First-principles data

Hf2Zr3TiN6 (hafnium zirconium titanium nitride) (C2/m, monoclinic) by DFT (r2SCAN) => ε1 at 633 nm -13, imaginary dielectric function ε2(633 nm) 3.0